We ran HSE06 (relaxed in HSE06) on substitutional N at the O site in amorphous InGaZnO4 (parent site O, CN = 4: Zn (1.97 Å), In (2.06, 2.20, 2.21 Å)) (remark: a learned potential made the glass; not checked against measurements, and a related check on crystals missed; one site in one model) and found that its transition level below conduction band (+1/0) is 1.71 eV, its transition level below conduction band (0/-1) is 1.18 eV, its transition level above valence band (+1/-1) is 0.95 eV, its transition level above valence band (+1/0) is 0.68 eV and its transition level above valence band (0/-1) is 1.22 eV.